Al₂Ga₂Au₃CuTe₈ (space group #81) by HSE06 hybrid DFT => density 6.59 g/cm³, energy above competing phases 18 meV/atom
PbAuF5 (space group C2/c) by HSE06 hybrid DFT => theoretical least direct gap 2.72 eV